Task: estimate the r2SCAN result for the (10-11) facet of AlSiCN (P3m1) (remark: may be polar).
Answer: specific surface energy 3.26 J/m2

Q: What does PBEsol give for the (10-12) facet of Ti4SiN3 (P6_3/mmc)?
A: The specific surface energy is 2.07 J/m2.

Task: estimate the r2SCAN result for the (011) facet of double perovskite LiLa2MoO6 (differently terminated).
Answer: specific surface energy 0.87 J/m2

Task: estimate the r2SCAN+rVV10 result for the (11-26) surface of Hg5Te4Se (R3m).
Answer: specific surface energy 0.32 J/m2

Task: estimate the r2SCAN result for the (100) facet of MgBe2Se3 (Cmc2_1).
Answer: specific surface energy 0.41 J/m2

Task: estimate the r2SCAN result for the (111) surface of TaNiPt2 (I4/mmm) (no spin).
Answer: specific surface energy 2.55 J/m2

Q: What does r2SCAN give for the (100) surface of Cs4KHg3F12 (Im-3m)?
A: The specific surface energy is 0.30 J/m2.

Task: estimate the PBEsol result for the (321) facet of β-Ti3Au.
Answer: specific surface energy 2.39 J/m2